Computed values

Calculations on Nb_4 on single-layer MoS2 (minimum-energy configuration found, non-reacted with the surface) with DFT (PBEsol) (remark: the same calculation in r2SCAN+rVV10 missed its lab check; rests on an intact structure that is metastable against reacting with the surface) yield an energy gain per atom on clustering of isolated adatoms (positive if clustering is favourable) of 2.08 eV, an energy cost of splitting off one atom as an isolated adatom of 2.63 eV, a formation energy per metal atom (reference: bulk metal) of 2.43 eV and a dissociation energy into adsorbed 2-atom and 2-atom clusters of 3.08 eV.

With rev-vdW-DF2, we obtain for an adsorbed Ir cluster of 4 atoms on alpha-cristobalite SiO2 (101) having 4.9 NH2 sites per nm² (minimum-energy configuration found, non-reacted with the surface) (remark: the same calculation in r2SCAN+rVV10 missed its lab check; may include a change of the surface itself; rests on an intact structure that is metastable against reacting with the surface; the surface is metastable, as it has a lower form) an energy gain per atom on clustering of isolated adatoms (positive if clustering is favourable) of 1.23 eV, a formation energy per metal atom (reference: bulk metal) of 3.26 eV, an E_bind per atom, free-atom reference (positive = stable) of 4.45 eV and a dissociation energy into adsorbed 2-atom and 2-atom clusters of 3.38 eV.